r²SCAN+rVV10 predicts that cubic Ca (100) deposited on cubic Nb3Ge (100) has a separation work of 2.02 J/m², a shortest film–substrate distance of 2.99 Å and a contact potential difference V_CPD of -1.22 eV.

r²SCAN+rVV10 predicts that orthorhombic CoB (001) deposited on orthorhombic Zn2SnO4 (011) [spinel (111)], fit 2 (remark: this method failed a lab check: work of separation) has a separation work of 3.14 J/m².

r²SCAN+rVV10 gives hexagonal Si3N4 (10-10) deposited on rhombohedral Bi2Te3 (0001), fit 2 a separation work of 0.631 J/m², a shortest film–substrate distance of 2.16 Å and a dipole-induced potential shift at the interface of 1.29 eV.

r²SCAN+rVV10 predicts that cubic NaBr (100) deposited on trigonal La2O2S (01-11), fit 2 has a separation work of 0.294 J/m², a shortest film–substrate distance of 2.39 Å and a dipole-induced potential shift at the interface of 0.0850 eV.

r²SCAN+rVV10 gives the interface between Rh (001) and Sr-terminated SrHfO3 (101) (remark: this method failed a lab check: a work of adhesion's change between two substrates) an ideal work of separation (W_sep) of 1.43 J/m², an adhesion work (no more than twice the surface energy of the metal) of 1.43 J/m² and an equilibrium wetting angle θeq of 122 °.

r²SCAN+rVV10 predicts that cubic ZnSe (100) deposited on hexagonal ZnS (10-10) has a separation work of 0.556 J/m², a shortest film–substrate distance of 2.28 Å and a dipole-induced potential shift at the interface of -0.252 eV.

r²SCAN+rVV10 gives cubic BaTe (100) deposited on bixbyite Lu2O3 (100), fit 2 a separation work of 1.26 J/m², a shortest film–substrate distance of 2.39 Å and a dipole-induced potential shift at the interface of 0.572 eV.

r²SCAN+rVV10 gives face-centered cubic Al (111) deposited on hexagonal Li3P (10-10), fit 3 (remark: this method failed a lab check: work of separation) a separation work of 0.587 J/m².